rev-vdW-DF2 run on AlCl2 adsorbed on Al-terminated NiAl(100) finished: shortest Al(adsorbate)–Al(surface) bond length = 2.59 angstrom, smallest bond length between Cl of the adsorbate and Al of the surface = 2.32 angstrom, r_max(Al–Cl), adsorbate-internal bonds = 2.40 angstrom
rev-vdW-DF2 run on Al(CH3CH(CH2)CH3)3 adsorbed on Al/Sc-terminated Al3Sc(111) precovered with 2.5 CH3CH(CH2)CH3 per nm², 2.03 nm² cell finished: shortest Al(adsorbate)–Al(surface) bond length = 2.87 angstrom, smallest bond length between Al of the adsorbate and Sc of the surface = 3.37 angstrom, smallest bond length between H of the adsorbate and Sc of the surface = 2.17 angstrom, r_max(Al–C), adsorbate-internal bonds = 2.04 angstrom, max. C-C bond length (adsorbate) = 1.55 angstrom